Simulation summary

When the gas-phase dissociation InMe3(CO) → InMe2(CO) + CH3 is calculated with PBE0-D3(BJ)//ωB97X-D3(BJ) (remark: not checked against measurements), the dissociation energy at 0 K is 2.63 eV. When the gas-phase dissociation Sn(NMe2) → Sn + NMe2 is calculated with B2GP-PLYP-D3(BJ)//ωB97X-D3(BJ) (remark: not checked against measurements; an atom's spin-orbit lowering may be too small), the dissociation energy at 0 K is 2.61 eV. We ran CCSD(T)//ωB97X-D3(BJ) on the reaction ReI4(g) → ReI3(g) + I(g) (remark: not checked against measurements) and found that its dissociation energy at 0 K is 2.06 eV. We ran ωB97M-V//ωB97X-D3(BJ) on the reaction SiHI2(g) → SiHI(g) + I(g) (remark: not checked against measurements) and found that its dissociation energy at 0 K is 1.73 eV.